When Ag1 H3 Li1 (space group R3c) is calculated with PBE, the electronic density of states near the Fermi level (within about 0.2 eV) is 0.111 states/eV per atom.

We ran WC on the (100) surface of Co2 Fe1 Ni1 (space group I-4m2) (thickness t = 5.2 Å) and found that its electronic density of states near the Fermi level (within about 0.2 eV) is 1.112 states/eV per atom, its DOS spin polarization near E_F is -71.96 % and its largest atomic spin magnetic moment is 2.942 μ_B.